KLiBe2F6 (C2/c) by r2SCAN+rVV10 → enthalpy of formation -3.41 eV/atom
MgCuAl (No. 62) by LDA → enthalpy of formation -0.18 eV/atom
Hf$_{4}$Sn$_{2}$B$_{2}$C (No. 166) by r2SCAN → enthalpy of formation -0.80 eV/atom
Si$_{3}$H$_{2}$S (No. 12) by HSE06+D3 → enthalpy of formation -0.09 eV/atom